| formula | space group | system | method | remark | result |
|---|---|---|---|---|---|
| LaAlO₃ with an amorphous structure | - | reaction Al-O + NH3 → Al-NH2 + H-O of one molecule with one Al-O bond, at one 1.78 Å bond picked for a low transition state and for a low product, with the attacked Al bonded to 4 O, and the leaving O to 3 Al and 1 La at angles of 91°, 92° and 175° to the bond | PBE0-D3(BJ) on r2SCAN+rVV10 geometries | a learned potential made the glass | theoretical gap of the cell at Γ (before the molecule comes) 6.04 eV; theoretical gap of the cell at Γ (with the molecule beside it, before it reacts) 6.07 eV; theoretical gap of the cell at Γ (at the transition state) 6.12 eV; theoretical gap of the cell at Γ (in the product) 6.11 eV |
| TaSi2 | P6222 | Ga on Ta's site | r2SCAN meta-GGA | not checked against measurements | solution energy (against bulk Ga and bulk Ta) 4.48 eV |
| GaP | - | As atom occupying a Ga lattice site, charge -1, spin 1/2, about C3v symmetry, nucleus: Ga with 4 P at 2.35 to 2.36 Å, 6.97 Å from the atom with the most spin, mean of 3 alike | HSE06 hybrid DFT | the isotropic part lacks core polarization | principal ⁶⁹Ga hyperfine value (smallest in size) 26.2 MHz; principal ⁶⁹Ga hyperfine value (middle in size) 26.2 MHz; principal ⁶⁹Ga hyperfine value (largest in size) 29.5 MHz |
| amorphous SiO₂ surface with OH at an areal density of 4.1 nm⁻² | - | Zn atom (bonded to 3 O of the surface) of the adsorbed product of the step O-H* + O-ZnMe* → (O)2Zn* + CH4 (earlier: ZnMe2 binds at O-H and loses Me as CH4), adsorbate coverage of 0.69 per nm² | PBEsol ΔSCF on r2SCAN+rVV10 geometries | not checked against measurements; one small patch, and a learned potential made the glass; the surface is metastable, as it has a lower form; the product may have lower forms | core-level Zn 2p3/2 binding-energy shift (relative to Zn bonded to 2 C in gaseous ZnMe2) 0.12 eV |
| glassy InGaZnO₄ | - | O atom (neighbours Zn at 2.01 Å (which has 4 O), In at 2.12 Å (5 O), In at 2.15 Å (5 O), Ga at 2.19 Å (4 O); 3.83 Å from the defect) at an O vacancy holding one H (charge -1; as H on metal; the missing O was bonded to 2 In and 1 Zn; nearest metals In at 1.8 Å, In at 1.9 Å, Zn at 2.2 Å, Ga at 2.8 Å and Ga at 3.0 Å) | HSE06 ΔSCF on r2SCAN geometries | not checked against measurements; a learned potential made the glass; the structure isn't a minimum in HSE06; it may ionize in a larger cell; metals trap two of the electrons, and in HSE06 such forms are almost never as stable as charge +1; without the cell's charged background, about 0.2 eV higher per unit of positive charge | core-level O 1s binding-energy shift (relative to its element's mean in the defect-free film) -0.22 eV |
| monoclinic HfO₂ | P2₁/c, #14 | As atom occupying an O lattice site, threefold-coordinated O site, charge state +1, As relaxed off-site into an interstitial–vacancy-like configuration, free-carrier scattering neglected, defect concentration 1×10²⁰ cm⁻³, directionally averaged | r2SCAN + T-matrix and Boltzmann transport | this method missed its lab check on dopants that give free carriers; the defect's scattering is probably a little low; the host's anharmonic force constants fit less well than usual | lattice thermal conductivity at 200 K 12.9 W/(m K); lattice thermal conductivity at 400 K 7.40 W/(m K); lattice thermal conductivity at 600 K 5.37 W/(m K) |
| non-crystalline In-Ga oxide of metal composition In:Ga = 3:1 | - | O atom (bonded to 2 In and 1 Ga; 3.27 Å from the defect) at an O vacancy (charge 0; the missing O was bonded to 3 In and 1 Ga; nearest metals In at 1.7 Å, In at 2.0 Å, Ga at 2.4 Å, In at 2.7 Å and In at 3.6 Å) | r2SCAN meta-GGA | not checked against measurements; a learned potential made the glass; with the core hole its sign may differ | initial-state O 1s binding-energy shift (relative to its element's mean in the defect-free film) -0.31 eV; initial-state O 1s binding-energy shift (relative to the same atom without the defect) -0.07 eV |
| (10-10) facet of LaCl₃ | - | reaction LaH* + 2 Cl* → La vacancy + LaHCl2(g) at a top La atom (originally bonded to 8 Cl), 1.96 nm² slab cell | HSE06-D3(BJ)//r2SCAN+rVV10 | not checked against measurements | desorption energy of the etch product 5.21 eV |
| [Cd(C₂H₇O₇P₂)(H₂O)₄]⁺ dissolved in water | - | octahedral, singlet, ligand bound by 1 alcohol OH and 1 phosphoryl O, protonated at coordinated alcohol O and phosphoryl O ×3; ligand, in any protonation state: 1-hydroxyethane-1,1-diphosphonate | ωB97M-V/SMD//B3LYP-D4 with no outer waters | - | Wiberg bond order from Cd to the ligand's phosphoryl O 0.12; Wiberg bond order from Cd to the ligand's alcohol OH 0.07; lowest Wiberg bond order from Cd to water 0.11; highest Wiberg bond order from Cd to water 0.12 |
| amorphous Ta₄N₅ with one added P atom | - | initial guess: largest voids, structure relaxed, mean across sites | PBEsol on r2SCAN geometries | the same calculation in r2SCAN missed its lab check; a learned potential made the glass; some hops don't start from their lowest state; some hops end in hardly any well; an estimate, as the glass settled further at some sites; single hops understate the barrier to diffusion | solution energy at the easiest hop's saddle (against bulk P) 1.52 eV |
| CdMg₃Te₄ | P-43m, #215 | Ni atom occupying a Mg lattice site, alloy with ordered site occupancies | HSE06 hybrid DFT | this method missed its lab check on levels | emission width at 300 K (hole capture at charge -1) 0.25 eV |
| antipolar Pbca-HfO₂ with 12.5% of the host cations replaced by yttrium and 3.12% of the oxygen sites left vacant to compensate | - | epitaxially strained to the (111) plane of the polar phase at -2% biaxial strain, in its own lowest-energy orientation, single Hf₂₈Y₄O₆₂ SQS | DFT (PBEsol) | not checked against measurements | shortest edge of the pseudocubic cell 5.033 Å; middle edge of the pseudocubic cell 5.079 Å; longest edge of the pseudocubic cell 5.176 Å |
| gaseous SbH2(SiMe3) | - | name: dihydrido(trimethylsilyl)antimony | G0W0@ωB97X-D3(BJ)//ωB97X-D3(BJ) | - | binding energy of occupied level 1 (counted from the highest, with levels of like energy grouped) 8.6 eV |
| amorphous In-Ga oxide (In:Ga = 1:2) | - | O atom (bonded to 2 In and 2 Ga; to 2 In and 1 Ga without the defect; 2.38 Å from the defect) at an O vacancy holding one H (charge -1; as H on metal; the missing O was bonded to 1 In and 2 Ga; nearest metals Ga at 1.5 Å, In at 1.6 Å, Ga at 2.3 Å, Ga at 3.3 Å and In at 3.4 Å) | HSE06 on r2SCAN geometries | such values missed their lab check; a learned potential made the glass; metals trap two of the electrons, and in HSE06 such forms are almost never as stable as charge +1 | quadrupole coupling C_Q of ¹⁷O -2.96 MHz |
| glassy Ga₂O₃ | - | O atom (bonded to 3 Ga; 3.34 Å from the defect) at interstitial H (charge +1; as a hydroxyl; nearest metals Ga at 2.3 Å, Ga at 2.4 Å, Ga at 2.7 Å, Ga at 2.7 Å and Ga at 3.0 Å) | r2SCAN meta-GGA | such values missed their lab check; a learned potential made the glass | quadrupole coupling C_Q of ¹⁷O 5.63 MHz; field-gradient asymmetry η 0.52 |
| a parallel bilayer of GaSe-type InS in AbbA BccB stacking | - | sites lettered from the bottom, anions in capitals | DFT-LDA | not checked against measurements | valence band maximum relative to the vacuum above -6.237 eV; conduction band minimum relative to the vacuum above -4.824 eV |